CaIrFeGe2 (I-4m2), Sc-on-Ca substitution (Sc_Ca), on 1 of 5 sublattice sites
functional: HSE06
substitution energy: 0.0 eV